First-principles data

With revTPSS, we obtain for Al7Cr (Fm-3m) a highest magnetic moment on any atom of 2.90 μ_B, a net magnetization of 0.31 T, a spin polarization ratio at the Fermi energy (absolute value) of 4 % and a ferromagnetic stabilization energy relative to the lowest competing magnetic order of 149 meV per magnetic atom.
With r2SCAN meta-GGA, we obtain for the (001) surface of Tm5S7 (C2/m) (remark: on the first side of (001), N next to Tm, H to S) a NH3 dissociation barrier relative to the adsorbed molecule at the r2SCAN level of 1.66 eV, an activation barrier E_a for dissociative adsorption of NH3(g) calculated with the r2SCAN functional of 0.33 eV, a dissociative chemisorption energy of NH3 with fragments on neighbouring sites at the r²SCAN level of -0.19 eV and a DFT-r2SCAN transition-state energy for bond cleavage in NH3 of 0.332 eV.
With r²SCAN+rVV10, we obtain for a neutral selenium vacancy (Vac(Se)) in V2ZrSe4 (C2/m) (under selenium-rich conditions) a formation enthalpy of 4.02 eV.
Experiment gives MgTe (P63mc) a density of 3.86 g/cm³ (wurtzite, calculated (X-ray) density). Experiment gives MgTe (phase not stated) a cohesive energy of 2.86 eV per atom (heats of formation). Calculations on wurtzite magnesium telluride with r²SCAN+rVV10 yield a density ρ of 3.77 g/cm^3 and a cohesive energy of 3.19 eV atom⁻¹.
Calculations on GaIrTh (P-62m) with DFT (PBEsol) yield a V/N of 20.0 Å³/atom.
With r2SCAN meta-GGA, we obtain for GeVTe6 (C2/m) a formation energy per atom of -0.19 eV atom⁻¹.
Calculations on interstitial sodium (Na(i)) in wurtzite zinc sulfide (P63mc) with the study of a defect (r²SCAN, against HSE06's band edges) yield a defect formation energy (DFE) with E_F at the center of the band gap, under defect-favoring growth conditions of 0.92 eV and a formation energy of the interstitial with the Fermi level at midgap, referenced to the pure element of -0.10 eV.
Calculations on CaCd2P2 (P-3m1) with HSE06 hybrid DFT yield a hole Fermi surface complexity factor (HSE06) of 1.4, a HSE06 hole effective mass along the lightest direction of 0.52 m0, a maximum effective mass of holes over all directions with the HSE06 hybrid functional of 0.60 m0, a smallest HSE06-calculated vertical energy distance from the hole band to the next band near the VB edge of 0.02 eV, an assured hole complexity factor calculated with the HSE06 hybrid functional of 1.4 and an assured DOS mass m_d* for holes from HSE06 of 0.70 m0.
With r2SCAN meta-GGA, we obtain for the (111) surface of FeTiSb (F-43m) a r²SCAN ΔE_ads(F) of -2.372 eV.
Calculations on Cd8Te7S (F-43m) with HSE06 with spin-orbit coupling where it matters, at 300 K yield a hole density-of-states effective mass (HSE06) of 0.83 m0.
With r2SCAN meta-GGA, we obtain for HfZnN2 (P3m1) an incompressibility of 200 GPa.
Calculations on the (101) surface of theta-Ga2Cu with r2SCAN meta-GGA yield a r²SCAN ΔE_ads(H) of 0.189 eV, a DFT-r2SCAN CO adsorption energy of -0.46 eV and an E_ads(H) − E_ads(CO) (r²SCAN) of 0.65 eV.
With the study of doping limits (r²SCAN+rVV10, against HSE06's band edges), we obtain for Cd2HgTe2S (Cmc21) an n-type doping limit below the CBM of -0.29 eV, a p-type pinning level E_pin − E_VBM of -0.14 eV and a larger of the n-type and p-type doping limits of -0.14 eV.
Calculations on Ca4ZnO5 (I4) with DD-r²SCANH with spin-orbit coupling yield an E_g^dir − E_g (DD-r2SCANH) of 0.04 eV.
With the study of adsorption in HSE06 (starting from r²SCAN's structures), we obtain for the (010) surface of sanmartinite (zinc tungstate) an energy of adsorption of OH from the Heyd–Scuseria–Ernzerhof (HSE06) functional of 2.48 eV.
With r2SCAN meta-GGA, we obtain for the (011) surface of Sr3Ag2Ga9 (Immm) a surface energy of 0.79 J/m^2.